| Compound | Space group | System | Functional | Remark | Result |
|---|---|---|---|---|---|
| trigonal ZrSiC2 | P3m1, No. 156 | nitrogen substitutional on carbon (site 4 of 8), 4.17% N doping | PBEsol | doubtful | net spin magnetic moment per cell 0.363 μB; maximum site-projected spin moment 0.024 μB |
| monoclinic Ti3SiO8 | Pm, No. 6 | neutral oxygen vacancy (site 4 of 8), 24 atoms/cell | PBEsol | - | net spin magnetic moment per cell 2 μB; maximum site-projected spin moment 0.408 μB |
| rhombohedral GaSc3O6 | R-3, No. 148 | cadmium substitutional on scandium, 1/12 substitution | r2SCAN | - | net spin magnetic moment per cell 1 μB; maximum site-projected spin moment 0.266 μB |
| SnGe5 | P3m1 | neutral Ge vacancy (site 3 of 10), 48-atom cell | r2SCAN | doubtful: a label or description may not fit the structure that was computed | net spin magnetic moment per cell 0.080 μB; maximum site-projected spin moment 0.103 μB |
| orthorhombic La2OS2 | Ibam, No. 72 | neutral sulfur vacancy, 30 atoms/cell | SCAN+rVV10 | doubtful: the moment doesn't fit the electron count, so bands are partly filled on this k-mesh | net spin magnetic moment per cell 1.099 μB; maximum site-projected spin moment 0.060 μB |
| triclinic ordered MoSe0.5Te1.5 | P1, No. 1 | chlorine substitutional on selenium (site 1 of 2), 1/4 substitution | rVV10 | doubtful | net spin magnetic moment per cell 0.305 μB; maximum site-projected spin moment 0.095 μB |
| monoclinic ZnCd4SeTe4 | Cm, No. 8 | neutral cadmium vacancy (site 3 of 4), 30 atoms/cell | r2SCAN | doubtful: the moment doesn't fit the electron count, so bands are partly filled on this k-mesh | net spin magnetic moment per cell 0.779 μB; maximum site-projected spin moment 0.138 μB |
| orthorhombic Al6Cu3Ni2Co | Cmmm, No. 65 | platinum substitutional on nickel, 1/4 substitution | HSE06 | doubtful | net spin magnetic moment per cell 2.359 μB; maximum site-projected spin moment 1.437 μB |
| wolframite-type ScNbO4 | P2/c | Gd substituting for Sc, 1 in 4 | r2SCAN | - | net spin magnetic moment per cell 7 μB; maximum site-projected spin moment 6.815 μB |
| monoclinic Cu2UBa2S5 | C2/m, No. 12 | neutral copper vacancy, 30 atoms/cell | r2SCAN | - | net spin magnetic moment per cell 5.002 μB; maximum site-projected spin moment 1.905 μB |
| LiRhGa2 | Fm-3m | Fe substituting for Rh, 1 in 8 | r2SCAN | doubtful | net spin magnetic moment per cell 1.912 μB |
| rhombohedral RhBaF6 | R-3m, No. 166 | oxygen substitutional on fluorine, 1/18 substitution | r2SCAN | - | net spin magnetic moment per cell 4 μB; maximum site-projected spin moment 0.807 μB |
| tetragonal Ag2BeSiSe4 | I-4, No. 82 | bromine substitutional on selenium, 1/16 substitution | PBEsol | - | net spin magnetic moment per cell 1 μB; maximum site-projected spin moment 0.260 μB |
| As2O3 | - | germanium substitutional on arsenic (site 2 of 2) in a sheet, 1/8 substitution | WC | - | net spin magnetic moment per cell 1 μB; maximum site-projected spin moment 0.530 μB |
| rhombohedral RaB2SnO6 | R-3, No. 148 | nitrogen substitutional on oxygen, 1/18 substitution | r2SCAN | doubtful: the cell isn't fully relaxed | net spin magnetic moment per cell 1 μB; maximum site-projected spin moment 0.508 μB |
| B-type Sc2O3 | - | sodium substitutional on scandium (site 3 of 3), 1/12 substitution | AK13 | - | net spin magnetic moment per cell 2.001 μB; maximum site-projected spin moment 0.636 μB |
| SrV3O7 | Pmmn | Cl substituting for O (2-fold site), 3.57% Cl | r2SCAN+rVV10 | doubtful: it relaxed to a cell whose proportions differ from the given one's by over 8% | net spin magnetic moment per cell 13 μB; maximum site-projected spin moment 1.602 μB |
| cubic LuF3 | Pm-3m, No. 221 | neutral interstitial lutetium, 32 atoms/cell | N12 | - | net spin magnetic moment per cell 1 μB |
| K2P3 | Fddd | Sr substituting for K (8-fold site), 1 in 16 | HSE06 | doubtful | net spin magnetic moment per cell 0.000 μB; maximum site-projected spin moment 0.000 μB |
| hexagonal YLaO3 | P6/mmm, No. 191 | nitrogen substitutional on oxygen, 1/18 substitution | r2SCAN+D3(BJ)-ATM | - | net spin magnetic moment per cell 1 μB; maximum site-projected spin moment 0.758 μB |
| alpha-cristobalite AlPO4 | - | lead substitutional on aluminum, 1/4 substitution | r2SCAN | - | net spin magnetic moment per cell 1 μB; maximum site-projected spin moment 0.218 μB |
| tetragonal CoHgC4N4S4 | I-4, No. 82 | boron substitutional on carbon, 12.5% B doping | r2SCAN | - | net spin magnetic moment per cell 7 μB; maximum site-projected spin moment 2.657 μB |
| rhombohedral CuAgF6 | R-3, No. 148 | zinc substitutional on copper, 1/4 substitution | PBEsol | doubtful: two programs disagree under PBEsol | net spin magnetic moment per cell 1 μB |
| CsK2Br3 | P-3m1 | S substituting for Br (next to 6 K), 1 in 12 | PBEsol | - | net spin magnetic moment per cell 1 μB; maximum site-projected spin moment 0.836 μB |
| Mg4HfSnO8 | F-43m | Bi substituting for Sn, 1 in 4 | r2SCAN+D3(BJ) | - | net spin magnetic moment per cell 1 μB; maximum site-projected spin moment 0.187 μB |
| tetragonal H4NI | P4/nmm, No. 129 | sulfur substitutional on iodine, 1/8 substitution | rVV10 | - | net spin magnetic moment per cell 1 μB; maximum site-projected spin moment 0.479 μB |
| monoclinic Co3MnMgO8 | C2, No. 5 | neutral interstitial oxygen, 26 atoms/cell | N12 | - | net spin magnetic moment per cell 7.999 μB; maximum site-projected spin moment 2.579 μB |
| trigonal ordered Ga0.75Al0.25As | P3m1, No. 156 | neutral gallium vacancy (site 1 of 6), 48 atoms/cell | PBEsol | doubtful: the moment doesn't fit the electron count, so bands are partly filled on this k-mesh | net spin magnetic moment per cell 0.811 μB; maximum site-projected spin moment 0.147 μB |
| monoclinic AuScCaTe3 | P21/m, No. 11 | manganese substitutional on scandium, 1/4 substitution | r2SCAN | doubtful: the moment doesn't fit the electron count, so bands are partly filled on this k-mesh | net spin magnetic moment per cell 4.667 μB; maximum site-projected spin moment 4.476 μB |
| trigonal Zn2HgSeTe2 | P3m1, No. 156 | gold substitutional on zinc (site 2 of 4), 1/12 substitution | optPBE-vdW | doubtful | net spin magnetic moment per cell 0.329 μB; maximum site-projected spin moment 0.024 μB |
| tetragonal LiRbTe | P4/nmm, No. 129 | barium substitutional on rubidium, 1/16 substitution | HISS | doubtful | net spin magnetic moment per cell 1 μB |
| tetragonal AuCs5O2Se | P4/mmm, No. 123 | neutral selenium on the gold site, 36 atoms/cell | HSE06 | - | net spin magnetic moment per cell 1 μB; maximum site-projected spin moment 0.239 μB |